First-principles data

## monoclinic HfO2 in P21/c, interstitial As, charge +3
r2SCAN results
on-site force constant of As (softest direction): 26.6 eV/Å²
on-site force constant of As (intermediate direction): 33.4 eV/Å²
on-site force constant of As (stiffest direction): 45.4 eV/Å²